Computed values

formula & case & method & remark & initial-state Zn 1s binding energy relative to the average for zinc in the defect-free film [eV] & change in the atom's initial-state Zn 1s binding energy on introducing the defect [eV] \\
\hline
a-GaZnO (Ga:Zn = 2:1) & Zn atom (bonded to 5 O; 2.07 Å from the defect) at an O vacancy with one H 3.6 Å away (charge -1; as H on metal; the missing O was bonded to 2 Ga and 1 Zn; the metals nearest to the vacant site are Ga at 1.5 Å, Ga at 1.6 Å, Zn at 2.1 Å, Ga at 3.2 Å and Ga at 3.2 Å) & r2SCAN & not checked against measurements; a learned potential made the glass; metals trap two of the electrons; includes a lasting rearrangement of the glass; without the cell's charged background, about 0.2 eV higher per unit of positive charge; with the core hole its sign may differ & -0.56 & 0.11 \\
a-GaZnO (Ga:Zn = 1:5) & Zn atom (with a share of the trapped electrons; neighbours O at 1.91, 1.97 and 2.25 Å; nearest metal Zn at 2.49 Å; 4.9 Å from the defect) at interstitial H (charge -1; as a hydroxyl; nearest metals Zn at 2.5 Å, Zn at 2.5 Å, Zn at 2.8 Å, Zn at 2.9 Å and Ga at 3.0 Å) & r2SCAN & not checked against measurements; a learned potential made the glass; metals trap two of the electrons, and in HSE06 such forms are almost never as stable as charge +1; includes a lasting rearrangement of the glass; without the cell's charged background, about 0.2 eV higher per unit of positive charge; with the core hole its sign may differ & 0.99 & 0.95 \\
a-InZnO (In:Zn = 1:5) & Zn atom (bonded to 4 O; 3.70 Å from the defect) at an O vacancy (charge 0; the missing O was bonded to 2 In and 2 Zn; nearest metals In at 1.2 Å, Zn at 2.0 Å, In at 2.5 Å, Zn at 2.7 Å and Zn at 3.6 Å) & r2SCAN & not checked against measurements; a learned potential made the glass; with the core hole its sign may differ & 0.07 & -0.02 \\
a-GaZnO (Ga:Zn = 1:2) & Zn atom (bonded to 4 O; 3.97 Å from the defect) at an O vacancy holding two H (charge +2; as one H on metal and a hydroxyl; the missing O was bonded to 4 Zn; nearest metals Zn at 1.8 Å, Zn at 1.9 Å, Zn at 2.1 Å, Zn at 2.4 Å and Zn at 3.4 Å) & r2SCAN & not checked against measurements; a learned potential made the glass; without the cell's charged background, about 0.2 eV higher per unit of positive charge; with the core hole its sign may differ & 0.27 & 0.10 \\
a-GaZnO (Ga:Zn = 1:1) & Zn atom (bonded to 4 O; 2.22 Å from the defect) at interstitial H (charge -1; as a hydroxyl; nearest metals Zn at 2.2 Å, Zn at 2.4 Å, Ga at 2.5 Å, Ga at 3.0 Å and Ga at 3.0 Å) & r2SCAN & not checked against measurements; a learned potential made the glass; metals trap two of the electrons; includes a lasting rearrangement of the glass; without the cell's charged background, about 0.2 eV higher per unit of positive charge; with the core hole its sign may differ & 0.44 & 0.42 \\
amorphous InGaZnO4 of low density (5.53 g/cm³) & Zn atom (bonded to 4 O; 3.99 Å from the defect) at two interstitial H from a split H2 (charge 0; as one H on metal and a hydroxyl; the metals nearest to either H are Zn at 1.6 Å, Ga at 2.4 Å, Zn at 2.5 Å, Ga at 2.6 Å and Zn at 2.7 Å) & r2SCAN & not checked against measurements; a learned potential made the glass; with the core hole its sign may differ & 0.07 & 0.05 \\
a-InZnO (In:Zn = 1:2) & Zn atom (bonded to 4 O; to 5 O without the defect; 3.25 Å from the defect) at interstitial H (charge -1; as a hydroxyl; nearest metals Zn at 2.7 Å, In at 2.7 Å, Zn at 2.8 Å, Zn at 3.1 Å and Zn at 3.1 Å) & r2SCAN & not checked against measurements; a learned potential made the glass; it may ionize in a larger cell; metals trap two of the electrons, and in HSE06 such forms are almost never as stable as charge +1; includes a lasting rearrangement of the glass; without the cell's charged background, about 0.2 eV higher per unit of positive charge; with the core hole its sign may differ & 0.15 & 0.46 \\
a-InZnO (In:Zn = 1:1) & Zn atom (bonded to 4 O; 3.85 Å from the defect) at an O vacancy (charge +2; the missing O was bonded to 4 In; nearest metals In at 2.6 Å, In at 2.7 Å, In at 2.7 Å, In at 2.8 Å and Zn at 3.4 Å) & r2SCAN & not checked against measurements; a learned potential made the glass; includes a lasting rearrangement of the glass; without the cell's charged background, about 0.2 eV higher per unit of positive charge; with the core hole its sign may differ & 0.18 & -0.02 \\
a-InGaZnO (In:Ga:Zn = 2:1:3) & Zn atom (bonded to 4 O; 3.57 Å from the defect) at an O vacancy holding one H (charge +1; as H on metal; the missing O was bonded to 1 In, 1 Ga and 2 Zn; nearest metals Zn at 1.8 Å, Zn at 1.9 Å, In at 2.2 Å, Ga at 2.3 Å and Zn at 3.4 Å) & r2SCAN & not checked against measurements; a learned potential made the glass; without the cell's charged background, about 0.2 eV higher per unit of positive charge; with the core hole its sign may differ & -0.15 & 0.11 \\
amorphous In-Ga-Zn oxide (In:Ga:Zn = 5:1:6) & Zn atom (bonded to 4 O; 3.97 Å from the defect) at interstitial H (charge -1; as a hydroxyl; nearest metals Zn at 2.3 Å, Zn at 2.4 Å, Zn at 2.5 Å, In at 2.9 Å and Zn at 2.9 Å) & r2SCAN & not checked against measurements; a learned potential made the glass; it may ionize in a larger cell; metals trap two of the electrons, and in HSE06 such forms are almost never as stable as charge +1; includes a lasting rearrangement of the glass; without the cell's charged background, about 0.2 eV higher per unit of positive charge; with the core hole its sign may differ & 0.01 & -0.19 \\